Calculated properties

compound & space group & case & method & remark & result \\
\hline
GaZn₂LaGe & Imm2 & (100) facet, d_slab = 8.5 Å & SG4 & doubtful & density of states within about 0.2 eV of the Fermi energy 0.465 states/eV per atom \\
HgNa₂F₄ & C2/m & - & SevenNet-0 (machine-learned potential) & - & bulk modulus K 39 GPa \\